intermetallic TiIn, (001) thin film, film thickness ca. 10 Å, Miller–Bravais indices {10-10} in the hexagonal parent, Ga substitution at the outermost In positions by r2SCAN → DOS within ~0.2 eV of EF 0.633 states/eV per atom, spin polarization near the Fermi level 23.74 %, largest local spin magnetic moment μ_spin 1.302 Bohr magnetons
Rh2In3, (0001) film, about 11 Å thick, with Ga for the outermost In by PBEsol → DOS within ~0.2 eV of EF 0.512 states/eV per atom
strontium tin antimonide Sr2SnSb2 (P4/mbm), (100) face, 4.1 Å thin film by LDA → DOS within ~0.2 eV of EF 1.282 states/eV per atom
intermetallic Ta3Mo (Immm), (010) face, 6.9 Å thin film by TASK (remark: doubtful) → DOS within ~0.2 eV of EF 1.060 states/eV per atom